orthorhombic W3VC4 [Amm2, no. 38]
functional: r2SCAN+SOC
volume: 10.1 Å³/atom

monoclinic Au2N2C2SO [Pm, no. 6]
functional: r2SCAN+D3(BJ)
energy of formation: 0.10 eV/atom

monoclinic Ca2Cu3Ga [Cm, no. 8]
functional: r²SCAN
electron-phonon coupling constant λ: 0.406
electrons' mean free path at 300 K: 4.939 nm

orthorhombic Hf3CO2 [Immm, no. 71], ε_biax = +2% in the (001) plane
functional: SCAN
density of states within about 0.2 eV of the Fermi level: 0.318 states/eV per atom

rhombohedral ZrNb3C3 [R3m, no. 160]
functional: HSE12s
density of states within about 0.2 eV of the Fermi level: 0.475 states/eV per atom

hexagonal SrCuP [P6_3/mmc, no. 194], lattice fixed to that of BaCuP
functional: r2SCAN-L
density of states within about 0.2 eV of the Fermi level: 0.118 states/eV per atom

orthorhombic TaSi2 [Cmcm, no. 63]
functional: rev-vdW-DF2
density of states within about 0.2 eV of the Fermi level: 0.410 states/eV per atom

tetragonal LaZnGe2Si [I4mm, no. 107]
functional: MACE-MPA-0 (machine-learned potential)
elastic constant C44: 20.68 GPa
Poisson's ratio (Hill average): 0.410
longitudinal speed of sound in a polycrystal: 3.752 km/s
transverse speed of sound in a polycrystal: 1.468 km/s
elastic Debye temperature: 180.2 K